Calculated properties

Bi4HgZnRb4Cs4 [No. 12]
functional: r²SCAN
conduction-band effective mass: 0.25 m_0

PbRu17B18 [No. 160]
functional: HSE12+SOC
electronic DOS in a window of about ±0.4 eV centered on the Fermi energy: 0.209 states/eV per atom

W2Te3Se3 [P-1]
functional: r²SCAN
remark: doubtful: it includes the strain energy of another functional's geometry
energy of mixing ΔE_mix (reference states: WTe3 and WSe3, both in space group Cmcm): 18.98 meV per atom

NiAgK2Br6 [No. 148]
functional: GGA-PBEsol
electronic DOS in a window of about ±0.2 eV centered on the Fermi energy: 0.232 states/eV per atom
spin polarization near the Fermi level: 28.89 %
maximum local spin moment: 0.635 Bohr magnetons

B2 GaCo, Si_Ga, 1 in 16
functional: r²SCAN
remark: doubtful
substitutional energy: -0.90 eV

TlInSe, (100) film, about 11 Å thick (on the ordered crystal's own axes)
functional: r²SCAN
ionization potential: 3.62 eV

NiBa3O4 [No. 167], Cs_Ba, 1 in 12
functional: r²SCAN
total spin magnetic moment of the cell: 9 Bohr magnetons
maximum local spin moment: 1.516 Bohr magnetons

AlWO4 [No. 12], Co_Al, 25% Co
functional: vdW-DF2
maximum local spin moment: 0.000 Bohr magnetons

Hg2Cd3S3Se2 [No. 5], Tl_Hg, 1 in 6
functional: HSE
remark: doubtful: it includes the strain energy of another functional's geometry
substitutional energy: 0.69 eV

W2NbTa(110) surface [No. 225], 11.3 Å film
functional: WC
electronic DOS in a window of about ±0.2 eV centered on the Fermi energy: 0.804 states/eV per atom

AlGaIn2As4 [No. 156], Ge_In (site 1 of 2), 1 in 8
functional: r²SCAN
substitutional energy: 1.28 eV

SnBa4P [No. 123]
functional: MACE-MPA-0 (machine-learned potential)
elastic stiffness coefficient c44: 4.35 GPa
ν (Hill average): 0.344
longitudinal sound velocity vl (polycrystalline): 2.851 km/s
polycrystalline shear wave velocity: 1.391 km/s
Debye temperature derived from elastic moduli: 133.2 K

CrMoAs3P [No. 8]
functional: rMS-RPBEl
electronic DOS in a window of about ±0.4 eV centered on the Fermi energy: 0.371 states/eV per atom

CuCoTi [No. 129], Pt_Cu, 1 in 8
functional: SevenNet-0 (machine-learned potential)
substitutional energy: -1.08 eV

In3MgSr [No. 119], Ag_In (5-fold site), 1 in 15
functional: GGA-PBEsol
electronic DOS in a window of about ±0.4 eV centered on the Fermi energy: 0.325 states/eV per atom

NiHfP [No. 62], neutral V_Ni, 24-atom cell, from the pure elements
functional: mBEEF
remark: doubtful: it includes the strain energy of another functional's geometry
ΔEf: 1.00 eV